Formula	Space group	Method	Lowest optical phonon at the zone centre (negative if imaginary) [cm⁻¹]
Pt7Ni	No. 225	PET-OMat-S (machine-learned potential)	66.11